Computed values

Crystal	Symmetry	Case	Method	Remark	Surface energy σ [J m⁻²]
VRhNiZn	P4mm	(110) surface, 7.7 Å film	PET-OMat-S (machine-learned potential)	-	1.9
GaAlS2Se(010)	Cm, No. 8	5.6 Å thin film	r2SCAN+rVV10	doubtful: the cells may differ in a second way, such as a distortion that only some of them made, so their differences needn't come from the stated change	0.7